- Si dangling bond (backed by three Si) near the interface of HfO2/nitrided SiO2 on Si(001), 0.5 Å from the bottom SiO2/Si(001) interface (interface 4), on the Si side: DFT-HSE06 (remark: one site in one model; this method failed its lab check) optical (vertical) transition level ε_opt(0→-1) above the valence band edge of Si 1.17 eV, E_relax after vertical transition (0 → -1) 0.25 eV, optical (vertical) transition level ε_opt(-1→0) above the valence band edge of Si 0.55 eV, E_relax after vertical transition (-1 → 0) 0.37 eV, configuration coordinate displacement ΔQ for the 0/-1 transition 2.6 amu^½ Å